Q: What does CCSD(T)//ωB97X-D3(BJ) give for the gas-phase ligand exchange SiH3N(CH3)2 + SiH3N(CH3)2 → SiH2(N(CH3)2)2 + SiH4 (remark: not checked against measurements)?
A: The ΔH‡(298 K) relative to separated reactants on the singlet surface is 70.1 kJ mol⁻¹.

Task: estimate the rev-vdW-DF2//r2SCAN+rVV10 result for the etch step *Ga + *AsH2 + HCl(g) → *Ga-Cl + AsH3(g) (HCl turning AsH2 into AsH3; once the site has reacted with 1 HCl) on GaAs(110), with one OH on each top Ga and one H on each top As (1.35 nm² cell) (remark: not checked against measurements; a barrierless path may exist; a higher saddle may lie on the way; a lower path may exist; a surface atom is also pulled from its site; the saddle covers only a later part of the step; the surface is metastable, as it has a lower form).
Answer: TS energy relative to separated reactants 0.13 eV